First-principles data

Formula	Symmetry	Case	Theory	Remark	Result
Pd3AsSe(001) surface	#12	19.2 Å thin film	HSE06 hybrid DFT	-	density of states within about 0.2 eV of the Fermi level 0.464 states/eV per atom
CaYAgS3(100) surface	#11	21.9 Å thin film	HSE06 hybrid DFT	-	mean distance to the nearest neighbour 2.618 Å; distance between the film's outermost nuclei 20.63 Å; shortest distance between two atoms 2.440 Å
Cu8Ni4In3Sn	#107	-	PET-OMat-S (machine-learned potential)	-	volume 14 Å³/atom
CdHg3Zn4S8	#156	neutral S vacancy defect (v_{S}) (site 6 of 8), supercell size: 48 atoms, reference: pure elements	DFT (PBEsol)	-	defect formation energy 3.5 eV
Ba5SnGe2	#69	-	DFT (PBEsol)	-	density of states within about 0.4 eV of the Fermi level 0.596 states/eV per atom
MgLaRhGe2(100) surface	#119	10.4 Å thin film	HSEsol	-	calculated band gap 0.0 eV
FeCo2Al3(110) surface	#123	4.0 Å thin film	DFT (PBEsol)	-	mean distance to the nearest neighbour 2.423 Å; distance between the film's outermost nuclei 2.485 Å; shortest distance between two atoms 2.410 Å
SrGe2I5Br	#8	-	PET-MAD-S 1.6 (machine-learned potential)	doubtful: it includes the strain energy of another functional's geometry	energy of formation -1.0 eV/atom